## sodium manganese vanadium fluoride Na6MnV2F18 (space group P1)
r2SCAN results
calculated gap between occupied and unoccupied bands at the sampled k-points (may overestimate the band gap, reported as 0 below 0.1 eV): 0.78 eV

## Sr3FeNb2O9 (space group P-3m1)
r2SCAN results
calculated gap between occupied and unoccupied bands at the sampled k-points (may overestimate the band gap, reported as 0 below 0.1 eV): 0.00 eV

## lithium nickel tantalum oxide LiNiTaO4 (space group C2)
PBE+U results
calculated gap between occupied and unoccupied bands at the sampled k-points (may overestimate the band gap, reported as 0 below 0.1 eV): 3.17 eV

## Rb2V2O5F2 (space group C2/c)
PBE+U results
calculated gap between occupied and unoccupied bands at the sampled k-points (may overestimate the band gap, reported as 0 below 0.1 eV): 3.16 eV

## iron rhenium osmium oxide Fe2ReOsO8 (space group P21/m)
PBE+U results
calculated gap between occupied and unoccupied bands at the sampled k-points (may overestimate the band gap, reported as 0 below 0.1 eV): 0.00 eV

## Eu3RhZn10 (space group Pmmm)
PBE+U results
calculated gap between occupied and unoccupied bands at the sampled k-points (may overestimate the band gap, reported as 0 below 0.1 eV): 0.00 eV

## rubidium lead manganese fluoride Rb3PbMn2F9 (space group P4/mmm)
r2SCAN results
calculated gap between occupied and unoccupied bands at the sampled k-points (may overestimate the band gap, reported as 0 below 0.1 eV): 3.09 eV

## silver vanadium aluminum oxide Ag4VAl3O8 (space group R-3m)
r2SCAN results
calculated gap between occupied and unoccupied bands at the sampled k-points (may overestimate the band gap, reported as 0 below 0.1 eV): 0.00 eV